C$_{6}$H$_{10}$CuN$_{2}$O$_{6}$S [P$\bar{1}$]
functional: r2SCAN+rVV10 shifted to the HSE06 gap
refractive index at 589 nm (at 34° from b): 1.55
refractive index at 589 nm (at 33° from a): 1.67
refractive index at 589 nm (at 28° from c): 1.76

RbNaSe$_{3}$ [Cmc2$_{1}$]
functional: r2SCAN+rVV10 shifted to the HSE06 gap
refractive index at 589 nm (along a): 3.06
refractive index at 589 nm (along b): 2.13
refractive index at 589 nm (along c): 3.12

zirconium pentatelluride [Cm]
functional: r2SCAN+rVV10 shifted to the HSE06 gap
refractive index at 589 nm (along a): 3.94
refractive index at 589 nm (along b): 3.83
refractive index at 589 nm (perpendicular to the ab plane): 3.81

AgCrF$_{7}$ [Pnma]
functional: r2SCAN shifted to the HSE06 gap
refractive index at 589 nm (along a): 2.64
refractive index at 589 nm (along b): 1.94
refractive index at 589 nm (along c): 2.12

Si$_{19}$Te$_{8}$ [R3c]
functional: r2SCAN shifted to the HSE06 gap
refractive index at 589 nm (across c): 6.08
refractive index at 589 nm (along c): 5.74

Gd$_{3}$BiO$_{7}$ [P$\bar{1}$]
functional: r2SCAN shifted to the HSE06 gap
refractive index at 589 nm (perpendicular to the ab plane): 2.14
refractive index at 589 nm (at 31° from a): 2.17
refractive index at 589 nm (at 23° from b): 2.21

ordered Cs$_{1.5}$K$_{0.5}$ZnBr$_{4}$ [P$\bar{3}$m1]
functional: r2SCAN+rVV10 shifted to the HSE06 gap
refractive index at 589 nm (across c): 1.72
refractive index at 589 nm (along c): 1.75

CuMgGe$_{2}$O$_{6}$ [C2/c]
functional: r2SCAN shifted to the HSE06 gap
refractive index at 589 nm (at 39° from c): 1.79
refractive index at 589 nm (along b): 1.81
refractive index at 589 nm (at 51° from a): 1.85

AgGa(IO$_{3}$)$_{4}$ [P$\bar{1}$]
functional: r2SCAN+rVV10 shifted to the HSE06 gap
refractive index at 589 nm (at 53° from a): 2.06
refractive index at 589 nm (at 38° from b): 2.14
refractive index at 589 nm (at 15° from c): 2.22

TlTiSbO$_{6}$ [P312]
functional: r2SCAN shifted to the HSE06 gap
refractive index at 589 nm (across c): 2.33
refractive index at 589 nm (along c): 2.25

RbKCoCl$_{4}$ [P2$_{1}$/m]
functional: r2SCAN+U+rVV10 shifted to the HSE06 gap
refractive index at 589 nm (along b): 1.64
refractive index at 589 nm (at 42° from a): 1.65
refractive index at 589 nm (at 22° from c): 1.66

CrSbS$_{4}$ [C2/m]
functional: r2SCAN+rVV10 shifted to the HSE06 gap
refractive index at 589 nm (perpendicular to the bc plane): 2.97
refractive index at 589 nm (along b): 3.53
refractive index at 589 nm (along c): 4.48

SnSbF5 [Pbcm]
functional: r2SCAN+rVV10 shifted to the HSE06 gap
refractive index at 589 nm (along a): 1.79
refractive index at 589 nm (along b): 1.82
refractive index at 589 nm (along c): 1.86

CuHgPdO$_{4}$ [Imma]
functional: r2SCAN shifted to the HSE06 gap
refractive index at 589 nm (along a): 3.03
refractive index at 589 nm (along b): 3.23
refractive index at 589 nm (along c): 3.11

K$_{2}$PtPu$_{3}$O$_{12}$ [P1]
functional: r2SCAN shifted to the HSE06 gap
refractive index at 589 nm (at 52° from c): 2.33
refractive index at 589 nm (at 58° from b): 2.39
refractive index at 589 nm (at 35° from a): 2.83

BiZnO$_{2}$I [P2$_{1}$/m]
functional: r2SCAN shifted to the HSE06 gap + SOC
refractive index at 589 nm (along b): 2.35
refractive index at 589 nm (nearly perpendicular to the ab plane): 2.39
refractive index at 589 nm (at 7° from a): 2.51

Cs$_{2}$NdTmSe$_{4}$ [P2/m]
functional: r2SCAN+rVV10 shifted to the HSE06 gap
refractive index at 589 nm (perpendicular to the ab plane): 2.37
refractive index at 589 nm (along b): 2.48
refractive index at 589 nm (along a): 2.49

vanadium oxytrifluoride [P2$_{1}$/c]
functional: r2SCAN+rVV10 shifted to the HSE06 gap
refractive index at 589 nm (along c): 1.83
refractive index at 589 nm (along b): 2.05
refractive index at 589 nm (perpendicular to the bc plane): 2.10

NaTlFe$_{2}$I$_{8}$ [C2/m]
functional: r2SCAN+U+rVV10 shifted to the HSE06 gap
refractive index at 589 nm (at 41° from a): 2.55
refractive index at 589 nm (at 13° from b): 2.62
refractive index at 589 nm (at 39° from c): 2.73

Pb$_{3}$Ho$_{2}$Sn$_{3}$S$_{12}$ [Pmc2$_{1}$]
functional: r2SCAN shifted to the HSE06 gap
refractive index at 589 nm (along a): 3.19
refractive index at 589 nm (along b): 3.33
refractive index at 589 nm (along c): 3.37

Fe$_{8}$O$_{9}$ [P$\bar{1}$]
functional: r2SCAN+U shifted to the HSE06 gap
refractive index at 589 nm (at 23° from c): 2.34
refractive index at 589 nm (at 37° from b): 2.50
refractive index at 589 nm (at 4° from a): 2.92

Magnéli phase Ti6O11 [P-1]
functional: r2SCAN+U shifted to the HSE06 gap
refractive index at 589 nm (at 49° from a): 1.62
refractive index at 589 nm (at 18° from b): 2.22
refractive index at 589 nm (at 29° from c): 2.41

SrCuTiSe$_{3}$ [Cmcm]
functional: r2SCAN shifted to the HSE06 gap
refractive index at 589 nm (along a): 3.36
refractive index at 589 nm (along b): 2.74
refractive index at 589 nm (along c): 3.42

Re2P5 [P-1]
functional: r2SCAN shifted to the HSE06 gap
refractive index at 589 nm (at 23° from c): 4.41
refractive index at 589 nm (at 8° from a): 4.60
refractive index at 589 nm (at 33° from b): 4.64